| Crystal | Case | Functional | Remark | Segregation energy from an interstitial site in bulk Mo (negative if bound) (most stable site) [eV] |
|---|---|---|---|---|
| O at the Σ5 (001) twist grain boundary in bcc Mo | one solute atom per 0.99 nm² | r2SCAN | this method missed its lab check | -2.71 |
| O at the coincidence interface of Mo(001) with TiN(001) | one solute atom per 0.79 nm², matched at 8:9 surface cells, rotated by 45°, TiN strained by -0.7% and -0.7% | RPBE | not checked against measurements; an idealized interface, with no sites tried inside the TiN | -2.47 |
| interfacial N in Mo(110)/bcc Ta(110) matched in a coincidence cell | A = 0.63 nm² per solute, coincidence lattice of 9:8 surface meshes, azimuthal rotation 19.5°, Ta strained by 1.1% and 1.1% | RPBE | not checked against measurements; an idealized interface, with no sites tried inside the Ta; an atom of the conductor has entered the other material | -1.91 |